Calculated properties

| compound | symmetry | system | method | remark | substitutional energy [eV] |
|---|---|---|---|---|---|
| Pb7Se2Te5 | P-1 | Sn substituting for Pb (site 1 of 4), 1 in 14 | HSE06 | doubtful: it includes the strain energy of another functional's geometry | 0.4 |
| Mg2Cd4S5Se | Cm | Mn substituting for Cd (site 2 of 4), 1 in 12 | BEEF-vdW | doubtful: it includes the strain energy of another functional's geometry | 0.0 |
| barium zirconate | Imma, orthorhombic | bismuth dopant on a zirconium site (BiZr), 1/8 substitution | OFR2 | doubtful: it includes the strain energy of another functional's geometry | 8.3 |
| TaMoTe₄ | - | bismuth dopant on a tellurium site (BiTe) (site 2 of 4) in a sheet, 1/24 substitution | PBEsol | - | 1.1 |
| AuCu I | - | antimony dopant on a copper site (SbCu), 1/16 substitution | PET-OMAD-S (machine-learned potential) | - | 0.9 |
| NbAs2 | C2/m | Zr substituting for Nb, 1 in 16 | r²SCAN+rVV10+SOC | doubtful: it includes the strain energy of another functional's geometry | -0.5 |
| MnRh₂Al | Fm-3m, cubic | nickel dopant on a manganese site (NiMn), 1/8 substitution | r²SCAN | - | 0.9 |
| CuHg2BSe4 | I-4 | Zn substituting for B, 1 in 5 | r²SCAN+D4 | - | -1.0 |
| W₃Mo₅ | Pmm2, orthorhombic | niobium dopant on a molybdenum site (NbMo) (site 3 of 5), 1/20 substitution | r²SCAN | - | -0.4 |
| In₈P₃As₅ | Cm, monoclinic | mercury dopant on an indium site (HgIn) (site 6 of 6), 1/16 substitution | SCAN+rVV10 | doubtful: it includes the strain energy of another functional's geometry | 1.4 |
| Ga₂Al₃P₄Sb | Imm2, orthorhombic | sulfur dopant on a phosphorus site (SP) (site 3 of 4), 1/12 substitution | SevenNet-0+D3(BJ) (machine-learned potential) | - | -0.6 |
| PtPd₃Ga₄ | R3, rhombohedral | indium dopant on a palladium site (InPd), 1/12 substitution | PBEsol | doubtful | 1.8 |
| Cu2ZnGeTe4 | I-4 | In substituting for Zn, 1 in 4 | PBEsol | - | 0.5 |
| K₂PbZrTe₄ | P2/m, monoclinic | titanium dopant on a zirconium site (TiZr), 1/4 substitution | MS-PBEl | doubtful: it includes the strain energy of another functional's geometry | 1.0 |
| BaV2P2 | I4/mmm | As substituting for P, 1 in 10 | r²SCAN+SOC | - | 0.4 |
| MgHf₂Pd₉ | P4/mmm, tetragonal | zinc dopant on a palladium site (ZnPd) (site 2 of 4), 1/18 substitution | PBEsol | - | 0.2 |